Simulation summary

AMSET (on HSE06's bands) predicts that ordered CdSn0.25Ge0.5Si0.25As2 (space group P-4) (wavelength: 850, thickness: 800, diameter: 10, bias: 2.8, gap: HSE06, bands: hse06) has an electron mobility (μe) in the PD of 5555.0 cm² V⁻¹ s⁻¹ and a photodiode hole mobility μh of 487.0 cm² V⁻¹ s⁻¹.

AMSET (on HSE06's bands) gives rock-salt YN (space group Fm-3m) an electron mobility (μe) in the PD of 472.0 cm² V⁻¹ s⁻¹ and a photodiode hole mobility μh of 144.9 cm² V⁻¹ s⁻¹.

AMSET (on r2SCAN's bands) gives KCaH3 (space group Pnma) (wavelength: 193, thickness: 2000, diameter: 80, bias: 5, gap: HSE06, bands: semilocal) an electron mobility (μe) in the PD of 31.2 cm² V⁻¹ s⁻¹ and a photodiode hole mobility μh of 0.6 cm² V⁻¹ s⁻¹.

AMSET (on r2SCAN's bands) gives YCdSnSbO7 (space group Imma) (wavelength: 248, thickness: 2000, diameter: 50, bias: 3, gap: HSE06, bands: semilocal) an electron mobility (μe) in the PD of 86.1 cm² V⁻¹ s⁻¹ and a photodiode hole mobility μh of 2.7 cm² V⁻¹ s⁻¹.

AMSET (on HSE06's bands) predicts that Ba3Bi2O6 (space group I4/mmm) has an electron mobility (μe) in the PD of 16.4 cm² V⁻¹ s⁻¹ and a photodiode hole mobility μh of 90.7 cm² V⁻¹ s⁻¹.

AMSET (on HSE06's bands) gives Bi3InS6 (space group R3m) an electron mobility (μe) in the PD of 93.4 cm² V⁻¹ s⁻¹ and a photodiode hole mobility μh of 51.9 cm² V⁻¹ s⁻¹.

AMSET (on r2SCAN's bands) predicts that NaSiB3 (space group R-3m) (wavelength: 355, thickness: 2000, diameter: 50, bias: 3, gap: HSE06, bands: semilocal, shift: -0.2) (remark: with an input set by hand) has an electron mobility (μe) in the PD of 27.6 cm² V⁻¹ s⁻¹ and a photodiode hole mobility μh of 51.1 cm² V⁻¹ s⁻¹.